Simulation summary

- Mo8W3Nb [#65]: BEEF-vdW (remark: doubtful: it includes the strain energy of another functional's geometry) formation energy 0.0 eV atom⁻¹
- SnCu2MgSe4 [#31], (010) slab, 14.0 Å film: r²SCAN nearest-neighbor distance averaged over all atoms 2.430 angstrom, slab thickness d between the centres of the outermost atoms 11.94 angstrom, min. internuclear distance 2.341 angstrom
- Ga4In2PAs5 [#156]: MACE-MPA-0 (machine-learned potential) formation energy -0.3 eV atom⁻¹
- Au6Mg [#123], Au-site In (8-fold site), 1 in 24: GGA-PBEsol DOS within ~0.4 eV of EF 0.289 states/eV per atom
- AgIn7 [#187]: HSE volume per atom 26 Å3/atom
- Sc4Sb3S [#65]: LAK (remark: doubtful: it includes the strain energy of another functional's geometry) formation energy -1.1 eV atom⁻¹
- Sn6InCu3Au2 [#148], neutral Cu vacancy (next to 1 Au, 1 In and 6 Sn), 24-atom cell: optB86b-vdW DOS within ~0.4 eV of EF 0.403 states/eV per atom
- GeGa4Se7 [#7], Se-site Sb (site 2 of 7), 1 in 28: r²SCAN energy of substitution 2.0 eV
- HgIn4Se3 [#31], (110) slab, 12.0 Å film: HISS calculated band gap 0.8 eV
- PdK2Te2 [#71]: PET-OMat-S (machine-learned potential) formation energy -0.8 eV atom⁻¹
- IrCo2Pt [P4/nmm]: MS-PBEl magnetic moment per atom 1.1 μ_B/atom
- IrRu9 [#187]: SCAN+rVV10 (remark: doubtful: the average over energy may be far from the value at the Fermi level itself, and can even change the other way) DOS within ~0.4 eV of EF 0.767 states/eV per atom
- YCa8 [#139], (001) slab, 10.9 Å film: SevenNet-0 (machine-learned potential) γ_surf 0.3 J/m^2
- Ga3Mn [#136], (100) slab, 9.2 Å film: GGA-PBEsol (remark: doubtful) γ_surf 1.6 J/m^2
- Sc2Ag2Al [Cmmm], (110) surface, 8.4 Å film: r²SCAN DOS within ~0.2 eV of EF 0.862 states/eV per atom
- Hf2AgLiSc2Se8 [#44]: SG4 volume per atom 24 Å3/atom